First-principles data

## −2%-strained GaN heterostructure with two AlN monolayers and then four GaN/AlN monolayer pairs, a top layer of HfN and indium in plane 2 of the channel
PBEsol results
remark: planes in order from the GaN
barrier height (mean): 0.979 eV
smallest buckling of any nitride plane: 0.59 Å
2D electron gas depth: 3.56 Å
intersubband spacing: 1.02 eV

## zirconium on thirteen monolayers of aluminum nitride on GaN at a strain of −2.4% with indium in atomic plane 2 of the channel
PBE results
remark: planes in order from the GaN
barrier height (mean): 1.68 eV
smallest buckling of any nitride plane: 0.61 Å
2D electron gas depth: 3.73 Å
intersubband spacing: 1.10 eV